Computed values

r²SCAN predicts that InNb6Se5Te3 (space group P-6) has a magnetic moment per atom of 0.00 Bohr magnetons per atom. r²SCAN gives C4HfZr4 (space group P6_3/mmc) a magnetic moment per atom of 0.00 Bohr magnetons per atom. r²SCAN gives Li4O3 (space group R-3m) a magnetic moment per atom of 0.00 Bohr magnetons per atom. r2SCAN+U gives Cu3NaO4 (space group Pm-3n) a magnetic moment per atom of 0.06 Bohr magnetons per atom. r2SCAN+rVV10 predicts that MgScSbO5 (space group Cmc21) has a magnetic moment per atom of 0.00 Bohr magnetons per atom. r²SCAN gives O5Y4 (space group C2) a magnetic moment per atom of 0.00 Bohr magnetons per atom. r²SCAN predicts that TiSi3 (space group Pmma) has a magnetic moment per atom of 0.00 Bohr magnetons per atom. r²SCAN gives MnN2Ti (space group Pna2_1) a magnetic moment per atom of 0.00 Bohr magnetons per atom. r2SCAN+rVV10 predicts that GeIn2Te4 (space group I4) has a magnetic moment per atom of 0.00 Bohr magnetons per atom. HSE06+D3 gives BiCo2GaO5 (space group Pca2_1) a magnetic moment per atom of 0.00 Bohr magnetons per atom. r2SCAN+U gives KO10V4 (space group Pma2) a magnetic moment per atom of 0.00 Bohr magnetons per atom. r²SCAN predicts that Ag3GaSe4Sr (space group I222) has a magnetic moment per atom of 0.00 Bohr magnetons per atom. r2SCAN+U+rVV10 predicts that Co2O5Sb2 (space group C2/m) has a magnetic moment per atom of 0.00 Bohr magnetons per atom. r²SCAN predicts that Ag2AlGaTe4 (space group I-4) has a magnetic moment per atom of 0.00 Bohr magnetons per atom. r²SCAN gives Ca2In5Bi (space group Pbam) a magnetic moment per atom of 0.00 Bohr magnetons per atom. r2SCAN+rVV10 gives In5S4Sc (space group Pm) a magnetic moment per atom of 0.00 Bohr magnetons per atom. r²SCAN gives CaGeO3 (space group R-3c) a magnetic moment per atom of 0.00 Bohr magnetons per atom. r2SCAN+rVV10 predicts that Zn3Bi (space group P-1) has a magnetic moment per atom of 0.00 Bohr magnetons per atom. r2SCANh gives TeSeO4 (space group Ima2) a magnetic moment per atom of 0.00 Bohr magnetons per atom. r2SCAN+rVV10 predicts that ClO3ScSr2 (space group P-42_1m) has a magnetic moment per atom of 0.00 Bohr magnetons per atom. r²SCAN gives Ba3O5Ru (space group Cmmm) (remark: the magnetic order is undecided) a magnetic moment per atom of 0.10 Bohr magnetons per atom. r2SCAN+U gives Zn2Ni2O5 (space group Cm) (remark: the magnetic order is undecided) a magnetic moment per atom of 0.22 Bohr magnetons per atom. r²SCAN predicts that Ag2RhHfO5 (space group P1) (remark: the magnetic order is undecided) has a magnetic moment per atom of 0.04 Bohr magnetons per atom. r²SCAN gives Cr3Zn (space group Pm-3n) a magnetic moment per atom of 0.00 Bohr magnetons per atom. r2SCAN+rVV10 gives C3SbY2 (space group P-1) a magnetic moment per atom of 0.00 Bohr magnetons per atom. r²SCAN gives Ag3Ca (space group Cmcm) a magnetic moment per atom of 0.00 Bohr magnetons per atom. r²SCAN predicts that AsBaGeMnZn2 (space group Cmcm) has a magnetic moment per atom of 0.00 Bohr magnetons per atom. r2SCAN+U gives CuO2 (space group Pa-3) (remark: the magnetic order is undecided) a magnetic moment per atom of 0.00 Bohr magnetons per atom. r2SCAN+rVV10 predicts that Ag5AlS4 (space group P2_1) has a magnetic moment per atom of 0.00 Bohr magnetons per atom. r²SCAN predicts that La2CoTiAsN3 (space group P4/nmm) (remark: the magnetic order is undecided) has a magnetic moment per atom of 0.07 Bohr magnetons per atom. r2SCAN+rVV10 predicts that Al2N4Sn3 (space group P3m1) (remark: the magnetic order is undecided) has a magnetic moment per atom of 0.00 Bohr magnetons per atom. r2SCAN+rVV10 gives HfP2Se6 (space group P-31c) a magnetic moment per atom of 0.00 Bohr magnetons per atom.